According to MACE-MPA-0 (machine-learned potential), Cu4OS (space group P-43m) (remark: without LO-TO splitting) has a highest Γ-point phonon frequency of 461 1/cm.